{"compound": "tetragonal ScNi4As2", "space_group": "P4_2/mnm, tetragonal", "system": "substitutional Zr impurity at the Sc site (Zr_Sc), 1 out of 4", "method": "HSE06", "DOS within ~0.4 eV of E_F [states/eV per atom]": 0.493}
{"compound": "hexagonal Ta4InC2P", "space_group": "P-6m2, hexagonal", "system": "substitutional Hf impurity at the Ta site (Hf_Ta) (site 1 of 2), 1 out of 16", "method": "OFR2", "DOS within ~0.4 eV of E_F [states/eV per atom]": 0.372}